Within DFT (r2SCAN), Fe3ZnGe2 (space group P6/mmm, #191) is found to have an energy of formation of 0.01 eV/atom.
Within DFT (r2SCAN), CsAgO (space group P-6m2) is found to have an energy of formation of -0.69 eV/atom.
Within DFT (r2SCAN), NpCl4 (space group I41/amd) is found to have an energy of formation of -2.14 eV/atom. In experiments on it, the formation enthalpy is -984 kJ/mol (single crystal, 298 K).
CaPbSiO5 (space group P-1, #2) was studied in DFT (r2SCAN), where its energy of formation equals -2.39 eV/atom.
Within DFT-PBE, NaSnN (space group P63mc, #186) is found to have an energy of formation of -0.07 eV/atom.
CuMn2O4 (space group I41/a, #88) was studied in r²SCAN+U, where its energy of formation equals -1.64 eV/atom.
GaNbBr8 (space group Pmmn, #59) was studied in r²SCAN+rVV10, where its energy of formation equals -0.97 eV/atom.
La2OCl4 (space group P21/m) (no spin) was studied in r²SCAN+rVV10, where its energy of formation equals -3.12 eV/atom.
MnFeS2 (space group I-42d, #122) was studied in DFT (r2SCAN), where its energy of formation equals -0.81 eV/atom.
Mn2GaC MAX phase (space group P63/mmc, #194) was studied in DFT-PBE, where its energy of formation equals -0.13 eV/atom.
Rb2AgF4 (space group Cmce, #64) was studied in DFT (r2SCAN), where its energy of formation equals -2.31 eV/atom.
Li2FeO3 (space group Fddd, #70) was studied in hybrid DFT (HSE06), where its energy of formation equals -1.76 eV/atom.